Calculations on the pre-reactive complex for the oxidative addition reaction W(CO)5 + HI → WHI(CO)5 in the gas phase (spin-zero state) with ωB97M-V//ωB97X-D3(BJ) (remark: not checked against measurements) yield an enthalpy at 298 K with respect to the infinitely separated reactants of -79.8 kJ/mol.
Calculations on the reactant-side complex (gas-phase protolysis, CoCl2 + HI → CoClI + HCl) (spin multiplicity 4) with ωB97M-V//ωB97X-D3(BJ) (remark: not checked against measurements) yield an enthalpy at 298 K with respect to the infinitely separated reactants of -35.9 kJ/mol.
Calculations on the reactant adduct of the vapor-phase abstraction step GaF3 + H → GaF2 + HF (doublet spin state) with PW6B95-D3(BJ)//ωB97X-D3(BJ) (remark: not checked against measurements) yield an enthalpy at 298 K with respect to the infinitely separated reactants of -9.5 kJ/mol.
Calculations on the precursor complex for the gas-phase CuCl + SiF2 → Cu(SiClF2) insertion (spin-zero state) with PW6B95-D3(BJ)//ωB97X-D3(BJ) (remark: not checked against measurements) yield an enthalpy at 298 K with respect to the infinitely separated reactants of -138.3 kJ/mol.
Calculations on an intermediate in the gas-phase ligand metathesis WOF4 + BH3 → WH(O)F3 + BH2F (singlet state, after bond formation but before bond cleavage) with ωB97M-V//ωB97X-D3(BJ) (ωB97X-V for some structures) (remark: not checked against measurements) yield an enthalpy at 298 K with respect to the infinitely separated reactants of -43.1 kJ/mol.
With PBE0-D3(BJ)//ωB97X-D3(BJ), we obtain for the pre-reactive complex for the oxidative addition reaction Co(CO)3 + NH3 → CoH(NH2)(CO)3 in the gas phase (doublet spin state) (remark: not checked against measurements) an enthalpy at 298 K with respect to the infinitely separated reactants of -69.1 kJ/mol.
Calculations on the pre-reaction complex of the gas-phase ligand exchange WF6 + Al(C2H5)3 → W(C2H5)F5 + Al(C2H5)2F (spin-zero state) with PW6B95-D3(BJ)//ωB97X-D3(BJ) (remark: not checked against measurements) yield an enthalpy at 298 K with respect to the infinitely separated reactants of -23.5 kJ/mol.
With PBE0-D3(BJ)//ωB97X-D3(BJ), we obtain for the product complex of the gas-phase oxygen transfer RuOF4 + CO → RuF4 + CO2 (spin-zero state) (remark: not checked against measurements) an enthalpy at 298 K with respect to the infinitely separated reactants of -204.2 kJ/mol.
Calculations on the product complex of the gas-phase protolysis RuCp2 + HCl → RuCpCl + CpH (singlet) with ωB97M-V//ωB97X-D3(BJ) (remark: not checked against measurements) yield an enthalpy at 298 K with respect to the infinitely separated reactants of 55.8 kJ/mol.
With PBE0-D3(BJ)//ωB97X-D3(BJ), we obtain for the product complex of the gas-phase reaction HfCpCl3 + SiH(OSiH3)3 → HfHCpCl2 + SiCl(OSiH3)3 (singlet; second reactant: a molecular model of a hydride; surface modeled: silica) (remark: not checked against measurements) an enthalpy at 298 K with respect to the infinitely separated reactants of 42.4 kJ/mol.
Calculations on the NbHCl4···AlH2Cl product complex formed by gas-phase ligand exchange between NbCl5 and AlH3 (spin-zero state) with r²SCAN-D4//ωB97X-D3(BJ) (remark: not checked against measurements) yield an enthalpy at 298 K with respect to the infinitely separated reactants of -161.9 kJ/mol.
With PW6B95-D3(BJ)//ωB97X-D3(BJ) (ωB97X-V for some structures), we obtain for the reactant complex of the gas-phase abstraction Ru(CH2CHCHCH2)(PhEt) + OH → Ru(cyclo[C(CHCH3)CHCHCHCHCH])(CH2CHCHCH2) + H2O (doublet; PhEt: ethylbenzene) (remark: not checked against measurements) an enthalpy at 298 K with respect to the infinitely separated reactants of -139.4 kJ/mol.
Calculations on the pre-reaction complex of the gas-phase ligand exchange MoO2F2 + Al(CH3)3 → MoO2(CH3)F + Al(CH3)2F (spin-zero state) with r²SCAN-D4//ωB97X-D3(BJ) (remark: not checked against measurements) yield an enthalpy at 298 K with respect to the infinitely separated reactants of -62.5 kJ/mol.
Calculations on the reactant complex of the gas-phase abstraction Ru(EtCp)(dmpd) + CH3 → Ru(CH3C(CH2)CHC(CH2)CH2)(EtCp) + CH4 (doublet; dmpd: 2,4-dimethylpentadienyl) with ωB97M-V//ωB97X-D3(BJ) (remark: not checked against measurements) yield an enthalpy at 298 K with respect to the infinitely separated reactants of -23.8 kJ/mol.
With PW6B95-D3(BJ)//ωB97X-D3(BJ), we obtain for the reactant complex of the gas-phase abstraction Ru(dmpd)2 + OH → Ru(CH3C(CH2)CHC(CH2)CH2)(dmpd) + H2O (doublet; dmpd: 2,4-dimethylpentadienyl) (remark: not checked against measurements) an enthalpy at 298 K with respect to the infinitely separated reactants of -102.8 kJ/mol.
With PW6B95-D3(BJ)//ωB97X-D3(BJ), we obtain for the pre-reaction complex of the gas-phase ligand exchange Al(CH3)2Cl + Zn(C2H5)2 → Al(C2H5)(CH3)Cl + Zn(C2H5)(CH3) (spin-zero state) (remark: not checked against measurements) an enthalpy at 298 K with respect to the infinitely separated reactants of -66.5 kJ/mol.